DFT results

Ba3Mn2HfO9 (P63/mmc) by r2SCAN+SOC => orbital moment μL of Mn for spins parallel to the c axis -0.015 μ_B, orbital contribution to the Mn magnetic moment with spins oriented along the a axis -0.017 μ_B
Rb3HgMn2Br9 (P-3m1) by r2SCAN+SOC => orbital moment μL of Mn for spins parallel to the c axis 0.013 μ_B, orbital contribution to the Mn magnetic moment with spins oriented along the a axis 0.013 μ_B
CoCr4Te8 (P-3m1, No. 164) by r2SCAN+SOC => orbital moment μL of Co for spins parallel to the c axis 0.019 μ_B, orbital contribution to the Co magnetic moment with spins oriented along the a axis 0.018 μ_B
tavorite-type iron fluorosulfate (C2/c, No. 15) by r2SCAN+SOC => m_orb(Fe) for M ∥ b 0.014 μ_B, Fe orbital moment for magnetization along [−0.58 0 1] 0.013 μ_B
FeCu3Zn4 (P4/mmm, No. 123) by r2SCAN+SOC => orbital moment μL of Fe for spins parallel to the c axis 0.055 μ_B, orbital contribution to the Fe magnetic moment with spins oriented along the a axis 0.060 μ_B
Na2MnHfTe4 (P2/m, No. 10) by r2SCAN+SOC => Mn orbital moment for magnetization along [304] 0.025 μ_B, m_orb(Mn) for M ∥ b 0.022 μ_B
ordered TiFe2Ga0.5Al0.5 (P4/mmm, No. 123) by r2SCAN+SOC => Fe orbital moment for magnetization along [110] 0.028 μ_B
cesium chromium tribromide (C2/c, No. 15) by r2SCAN+SOC => Cr orbital moment for magnetization along [3 0 −1] 0.000 μ_B, Cr orbital moment for magnetization along [0.27 0 1] 0.004 μ_B